crystal, symmetry, system, theory, remark, result
low-density amorphous InGaZnO4 (5.24 g/cm³), -, "In atom (bonded to 6 O; 3.02 Å from the defect) at an O vacancy holding two H (charge +2; as one H on metal and a hydroxyl; the missing O was bonded to 2 Ga and 1 Zn; nearest metals Ga at 1.9 Å, Ga at 1.9 Å, Zn at 2.6 Å, In at 3.6 Å and Ga at 3.8 Å)", r²SCAN, "not checked against measurements; a learned potential made the glass; without the cell's charged background, about 0.2 eV higher per unit of positive charge; with the core hole its sign may differ", "In 1s binding energy shift without final-state effects, relative to the In average in the defect-free film -0.42 eV; initial-state ΔBE(In 1s) vs. the same atom without the defect -0.21 eV"
gaseous MoO2Cl2(SMe2)⁺, -, "doublet, rearranged, cation of: dichloro(dimethyl sulfide)dioxomolybdenum", ωB97X-D3(BJ), -, shortest Mo–O distance 1.632 Å; shortest Mo–Cl distance 2.214 Å; distance between Mo and S 3.195 Å
amorphous HfO2, -, "reaction Hf-O + H2O → Hf-OH + H-O of one molecule with one Hf-O bond, at one 2.48 Å bond picked as typical, with the attacked Hf bonded to 7 O, and the leaving O to 3 Hf at angles of 96° and 138° to the bond", PBE0-D3(BJ) on r²SCAN+rVV10 geometries, "barely checked against measurements; a learned potential made the glass; other bonds change too; probably about 0.2 eV too low, to judge by coupled cluster on molecules; the search is unsure in glasses with a metal; includes the molecule's move from another atom, where it may react more easily; next to no barrier is left with zero-point energy", barrier height from the molecule's lowest-energy configuration adjacent to the bond 0.03 eV
α-cristobalite SiO2(101) (4.9 single silanols/nm²), -, "ordered monolayer of the silanetriol C11H27NO3Si (O-H* + R-Si(OH)3 → O-Si(OH)2R* + H2O, R = 11-aminoundecyl), areal density 2.45 nm⁻², 1-molecule supercell", rev-vdW-DF2, this kind of calculation missed its lab check; such tilts were far too large; the silanes aren't cross-linked, chain tilt θ_t away from the perpendicular to the surface 62 degrees
aqueous oxidation of the Si-C bond of Si(OH)3-CH3 (a cluster model of a low-k organosilicate) by HO2⁻, -, "extra explicit H2O: 3, etchant: 1 mol/L, reaction type: multistep oxidation", ωB97M-V/SMD//B3LYP-D4, "this method missed its lab check; probably too high, as this functional overestimates saddles with a long O-O bond", "Gibbs energy of the second transition state relative to the separated reactants (C-O forms, Si-C breaks, O-O breaks and H transfer, 25 °C) 119.7 kJ/mol"
clean Ru(0001) surface, -, "reaction Ru(tmm)(CO)3 → Ru(tmm)(CO)2* + CO* (Ru(tmm)(CO)3 = tricarbonyl(trimethylenemethane)ruthenium) at a full inhibitor layer of C6H6 (bound by C6H6 → C6H6*; 2.5 per nm²), less one molecule per cell,, cell footprint 1.57 nm², gas pressure set to 10 Pa", transition-state theory on optB88-vdW//r²SCAN+rVV10, "not checked against measurements; the product can fall back, so it assumes a further step that takes 1 s; with estimated vibrations", "log10(net TOF / s⁻¹) at 150 °C, without competing reactions 3.4; log10(net TOF / s⁻¹) at 250 °C, without competing reactions 2.8; log10(net TOF / s⁻¹) at 350 °C, without competing reactions 2.4"
Si at the Rh(111)/bcc Ta(110) coincidence interface, -, "energetically preferred site, coverage of one solute per 0.75 nm², surface cells matched 6:5, misorientation 19.5°, Ta in-plane strains -0.4% and -2.4%", r²SCAN, "an idealized interface, with no sites tried inside the Ta", solute-to-nearest-Rh distance for the Si solute 2.56 Å; q_Bader of the Si solute 0.65 e; silicon solute atomic volume from Voronoi analysis 13.4 Å3
reaction Mo(PhMe)2(g) + 7 chd(g) → Mo(s) + 28/3 C6H6(g) + 8 H2(g), -, "chd: 1,3-cyclohexadiene", optB88-vdW//rev-vdW-DF2, "this method missed its lab check, putting depositions too far uphill", electronic contribution to the reaction energy -1.98 eV; reaction Gibbs energy at 200 °C with all gaseous species at partial pressures of 1 bar -8.87 eV; reaction Gibbs energy at 300 °C with all gaseous species at partial pressures of 1 bar -9.97 eV; reaction Gibbs energy at 400 °C with all gaseous species at partial pressures of 1 bar -11.09 eV
diamond cubic Si, Fd-3m, "interstitial Si, charge +1, spin 1/2, about C3v symmetry, nucleus: Si with 5 Si at 2.35 to 2.47 Å, 2.41 Å from the atom with the most spin, mean of 3 alike", DD-PBE0 on HSE06 geometries, this charge is never the stable one, Voronoi spin population of the atom 0.042 electrons
splitting of chemisorbed SiCl3OH into adsorbed SiCl2OH and a chlorine adatom on Si-terminated Mo3Si(110), -, -, harmonic transition-state theory on RPBE//rev-vdW-DF2, "DFT didn't follow the whole path; the reactant is unbound in this method, so this means little", decadic logarithm of the forward rate coefficient in s⁻¹ at 200 °C 7.2; decadic logarithm of the forward rate coefficient in s⁻¹ at 300 °C 8.0; decadic logarithm of the forward rate coefficient in s⁻¹ at 400 °C 8.6
vanadium disilicide, "P6_222, #180", "H interstitial (H_{i}), another low-energy site, H coordinated by 2 V and 2 Si, 1.62 Å from the closest ideal Si lattice site", r²SCAN+rVV10 on rescaled r²SCAN geometries, not checked against measurements, energy relative to the most stable r2SCAN site (H with 2 V and 2 Si neighbors) excluding zero-point energy 0.22 eV
H2O adsorbed on β-Si3N4(0001) with 6.0 NH2 and 6.0 NH per nm², -, "coverage 0.67 per nm², intact", RPA@PBEsol//r²SCAN+rVV10, not checked against measurements, "energy of adsorption, negative when adsorption is favorable -0.35 eV"
gas-phase dissociation BMe(NH2) → BMe + NH2, -, -, PBE0-D3(BJ)//ωB97X-D3(BJ), not checked against measurements, dissociation energy at 0 K 4.82 eV
perovskite-phase SrTiO3 with Ca occupying 4 of the Sr sites in 8 formula units, -, "one quasi-random cell, (001) film at -1% biaxial strain, space group Pm", DD-PBE0 on r²SCAN+rVV10 geometries, not checked against measurements; for one orientation of the dopants, computed VBM–CBM gap 3.66 eV
sinoite (disilicon dinitride oxide), -, "Sn atom occupying a Si lattice site (Sn_{Si}), global-minimum configuration found for each charge state", r²SCAN, not checked against measurements, "relaxation volume ΔV_rel of the 0 charge state 11.3 Å3; formation energy sensitivity to equibiaxial tensile strain in the (001) plane for the defect with charge 0, ∂E_form/∂ε -162 meV/%; strain derivative of the defect formation energy under uniaxial tension along [100], charge state 0 -78 meV/%"
gaseous TiMeCl2, -, name: dichloro(methyl)titanium, r²SCAN-D4//ωB97X-D3(BJ), not checked against measurements, ionisation energy (vertical) 8.34 eV; adiabatic ionization potential 7.99 eV; electron affinity at the fixed neutral geometry 1.04 eV; EA (adiabatic) 1.38 eV; VDE (anion) 1.80 eV